Computed values

Formula	Theory	Remark	Dielectric film density [g/cm³]	ε∞ of the gate dielectric
amorphous Ge2Sc2O7 on 4H-SiC	DFT (r2SCAN)	a learned potential made the glass	3.80	3.32
4H-SiC channel with an a-Hf0.6Ti0.4O2 dielectric	DFT (r2SCAN)	a learned potential made the glass	6.73	4.37
GaN channel with an a-Al0.8Be0.2O1.4 dielectric	DFT (r2SCAN)	a learned potential made the glass	2.74	2.59
4H-SiC channel with an a-AlPO4 dielectric	DFT (r2SCAN)	a learned potential made the glass	2.14	2.07
4H-SiC channel with an a-Al0.8Mg0.2O0.85N0.37 dielectric	DFT (r2SCAN)	a learned potential made the glass	2.83	3.10
4H-SiC channel with an a-P2O5 dielectric	DFT (r2SCAN)	a learned potential made the glass	1.92	1.99
GaN channel with an a-ErYO3 dielectric	DFT (r2SCAN)	a learned potential made the glass	6.78	3.76
4H-SiC channel with an a-Zr0.6Ba0.4O1.6 dielectric	DFT (r2SCAN)	a learned potential made the glass	4.97	3.67
GaN channel with an a-Hf2Pr2O7 dielectric	DFT (r2SCAN)	a learned potential made the glass	7.50	4.02
amorphous Lu0.9La0.1O1.5 on GaN	DFT (r2SCAN)	a learned potential made the glass	8.95	3.77
amorphous Y0.6Ge0.4O1.7 on 4H-SiC	DFT (r2SCAN)	a learned potential made the glass	4.71	3.37
4H-SiC channel with an a-Be0.8Zr0.2O1.2 dielectric	DFT (r2SCAN)	a learned potential made the glass	3.37	3.21
GaN channel with an a-Zr0.6Al0.4O1.54N0.17 dielectric	DFT (r2SCAN)	a learned potential made the glass	4.39	3.94
4H-SiC channel with an a-SiZrO4 dielectric	DFT (r2SCAN)	a learned potential made the glass	3.39	2.97
amorphous Zr0.6Y0.4O1.8 on 4H-SiC	DFT (r2SCAN)	a learned potential made the glass	5.14	4.19
amorphous Si0.6Ga0.4O1.8 on GaN	DFT (r2SCAN)	a learned potential made the glass	2.98	2.41
GaN channel with an a-Ba0.7La0.3O1.15 dielectric	DFT (r2SCAN)	a learned potential made the glass	5.26	3.66
amorphous Ca0.5Zr0.5O1.09N0.27 on 4H-SiC	DFT (r2SCAN)	a learned potential made the glass	4.04	4.20
GaN channel with an a-Ca0.6Ta0.4O1.6 dielectric	DFT (r2SCAN)	a learned potential made the glass	5.17	3.35
GaN channel with an a-Al0.5Hf0.5O1.27N0.32 dielectric	DFT (r2SCAN)	a learned potential made the glass	6.58	3.88
GaN channel with an a-Mg0.7Sc0.3O1.15 dielectric	DFT (r2SCAN)	a learned potential made the glass	3.20	3.33
amorphous Ta0.6La0.4O2.1 on 4H-SiC	DFT (r2SCAN)	a learned potential made the glass	6.97	3.98
4H-SiC channel with an a-Hf0.5Ta0.5O1.93N0.21 dielectric	DFT (r2SCAN)	a learned potential made the glass	8.21	4.36
4H-SiC channel with an a-Ta0.7La0.3O1.89N0.21 dielectric	DFT (r2SCAN)	a learned potential made the glass	7.09	4.22